DFT results

compound  space group  case  lab value  functional  remark  result
Al2CS  I-42d  -  -  optB86b-vdW  -  V/N 15.3 Å³ per atom
rubidium sodium molybdenum chloride (Rb2NaMoCl6)  Fm-3m  -  -  HSE06 with independent particles  -  HSE06 Abbe number 33.5; HSE06 high-frequency dielectric constant in the independent-particle approximation 2.89; linear absorption coefficient at a wavelength of 193 nm from HSE06 hybrid-functional bands 42.56 per μm
barium bismuth oxide (BaBi2O6)  P-31m  -  -  Boltzmann equation in r²SCAN+rVV10  -  relative coherence contribution to the lattice thermal conductivity at room temperature (BTE, r2SCAN) 3.61 %; ratio of largest to smallest principal lattice thermal conductivity at room temperature from the phonon Boltzmann equation at the r²SCAN level 1.75; lattice thermal conductivity along the least conductive direction at room temperature (BTE, r2SCAN) 2.80 W/m·K; average phonon broadening relative to mode frequency at room temperature from the BTE with the r2SCAN functional 1.58 %; mean phonon thermal conductivity κ_ph at room temperature calculated using r2SCAN with van der Waals corrections 4.19 W/m·K
hafnium niobium nitride (Hf4NbN4)  I4/m  -  -  DFT-r2SCAN  -  heat of formation -1.66 eV per atom
scandium bismuth selenide (Sc4Bi3Se)  P4/mmm  element: Se  -  r²SCAN+rVV10, harmonic  -  RMS displacement of Se along one axis at 298 K (r2SCAN) 0.095 Å
9R elemental lithium(01-18) slab  -  -  Li (bcc, Im-3m): work function 2.93 eV (298 K)  r²SCAN+rVV10  -  work function 3.08 eV
intermetallic TiMn2Al5  I4/mmm  -  -  DFT-r2SCAN  -  heat of formation -0.39 eV per atom
Y4MgAg3  Pmmm  (001) surface  -  DFT-r2SCAN  -  surface energy σ 1.05 J/m²
gallium aluminum antimonide (GaAlSb2)  R3m  -  -  DD-r²SCANH with spin-orbit coupling  -  DD-r²SCANH direct–fundamental gap difference E_g,dir − E_g 0.00 eV
h-indium manganite  P6_3cm  -  -  r²SCAN+U  -  degree of cancellation of the positive thermal expansivity contribution by negative-γ phonon modes at room temperature (Hubbard-corrected r2SCAN) 0.00 %; fully quasiharmonic direction-averaged coefficient of linear thermal expansion at room temperature (r²SCAN+U) 7.7 10⁻⁶/K; relaxation strength for thermoelastic damping at room temperature from r²SCAN+U 9.78 parts per thousand
gadolinium cobalt germanide (GdCo2Ge2)  I4/mmm  -  -  r²SCAN+DMFT at 600 K with a fixed double counting, paramagnetic, with an assumed rate for phonons  with mostly assumed scattering  ρ(T = 600 K) calculated within DMFT 45.3 micro-ohm cm; DMFT thermopower in the paramagnetic state at 600 K 31 uV/K
La2Ni3ZnSi4  P-4m2  -  -  DFT-r2SCAN  -  heat of formation -0.74 eV per atom